a-InZnO (In:Zn = 5:1), H atom (neighbours In at 1.77 Å (which has 5 O), In at 1.89 Å (5 O); nearest O at 2.64 and 2.66 Å) at interstitial H (charge -1; as H on metal; nearest metals In at 1.8 Å, In at 1.9 Å, In at 3.0 Å, In at 3.5 Å and Zn at 3.6 Å)
functional: r2SCAN
remark: such values missed their lab check, which had only other elements; a learned potential made the glass; usually not the lowest form at this charge
nuclear quadrupole coupling constant C_Q of ²H: 0.086 MHz
electric field gradient asymmetry parameter: 0.10

a-GaZnO (Ga:Zn = 1:5), H atom (neighbours Zn at 1.57 Å (which has 3 O), Zn at 1.67 Å (3 O); nearest O at 2.54 and 2.67 Å) at interstitial H (charge -1; as H on metal; nearest metals Zn at 1.6 Å, Zn at 1.7 Å, Zn at 2.8 Å, Zn at 3.1 Å and Zn at 3.2 Å)
functional: LAK on r²SCAN geometries
remark: such values missed their lab check, which had only other elements; a learned potential made the glass; usually not the lowest form at this charge; includes a lasting rearrangement of the glass
nuclear quadrupole coupling constant C_Q of ²H: 0.089 MHz
electric field gradient asymmetry parameter: 0.27